formula	case	functional	remark	electronic reaction energy [eV]	reaction free energy with each gas at 1 bar (200 °C) [eV]	reaction free energy with each gas at 1 bar (300 °C) [eV]	reaction free energy with each gas at 1 bar (400 °C) [eV]
the reaction HfF4(g) + 8 SiH3Cl(g) → HfSi2(s) + 4 SiCl2(g) + 2 SiF2(g) + 12 H2(g)	-	optB88-vdW//rev-vdW-DF2	this method missed its lab check, putting depositions too far uphill	7.80	2.00	0.93	-0.16
the reaction Mo((CH3)3CN)2(N(CH3)2)2(g) + 2 SiH4(g) → MoSi2(s) + 2 (CH3)3CNH2(g) + 2 CH3NCH2(g) + 3 H2(g)	-	RPBE//rev-vdW-DF2	this method missed its lab check, putting depositions too far uphill	-1.09	-3.63	-4.14	-4.66
reaction TiI4(g) + 2 SiHCl3(g) + 2 H2(g) → TiSi(s) + SiCl4(g) + 2 HCl(g) + 4 HI(g)	-	RPBE//rev-vdW-DF2	this method missed its lab check, putting depositions too far uphill	4.41	3.08	2.83	2.59
reaction Ni(Me-amd)2(g) + Al(C2H5)3(g) → Ni(s) + Al(Me-amd)(C2H5)2(g) + CH3NC(CH3)NCH2(g) + C2H6(g)	Me-amd: N,N'-dimethylacetamidinate	RPBE//rev-vdW-DF2	this method missed its lab check, putting depositions too far uphill	-1.88	-2.54	-2.67	-2.80
the reaction MoH2Cp2(g) + 7/2 N2H4(g) → MoN(s) + 2 C2H2(g) + 6 HCN(g) + 8 H2(g)	-	optB88-vdW//rev-vdW-DF2	this method missed its lab check, putting depositions too far uphill	8.70	-1.32	-2.96	-4.62
reaction Pt(acac)2(g) + 8 O2(g) → Pt(s) + 10 CO2(g) + 7 H2(g)	acac: acetylacetonate	rev-vdW-DF2	this method missed its lab check, putting depositions too far uphill	-31.23	-36.93	-37.87	-38.84
reaction WOCl4(g) + 2/3 CH3CH2OH(g) → W(s) + 1/3 CO2(g) + CO(g) + 4 HCl(g)	-	rev-vdW-DF2	this method missed its lab check, putting depositions too far uphill	3.63	0.80	0.31	-0.19
reaction Rh(MeCp)(chd)(g) + 33/4 CH3OH(g) → Rh(s) + 33/4 CO(g) + 12 CH4(g)	chd: 1,3-cyclohexadiene	RPBE//rev-vdW-DF2	this method missed its lab check, putting depositions too far uphill	-2.79	-11.35	-12.88	-14.39
reaction Ru(dmbd)(CO)3(g) + 17/3 O3(g) → Ru(s) + 6 CO2(g) + 3 CO(g) + 5 H2O(g)	dmbd: 2,3-dimethylbutadiene	RPBE//rev-vdW-DF2	this method missed its lab check, putting depositions too far uphill	-40.45	-45.29	-46.30	-47.31
reaction HfBr4(g) + 3/2 (CH3)3CNH2(g) → HfN(s) + CH3C(CH2)CH3(g) + 1/2 CH3C(CH3)NH(g) + 1/4 C2H4(g) + 4 HBr(g)	-	optB88-vdW//rev-vdW-DF2	this method missed its lab check, putting depositions too far uphill	4.33	1.61	1.17	0.72
deposition of one formula unit of solid TaN from one TaBr5(g) and 5/3 NH3(g), releasing 1/3 N2(g) and 5 HBr(g)	-	r2SCAN+rVV10//rev-vdW-DF2	this method missed its lab check, putting depositions too far uphill	2.96	0.84	0.51	0.19
the reaction MoBr4(g) + 3/2 H2(g) → Mo(s) + 1/2 Br2(g) + 3 HBr(g)	-	r2SCAN+rVV10//rev-vdW-DF2	this method missed its lab check, putting depositions too far uphill	1.75	1.14	1.02	0.91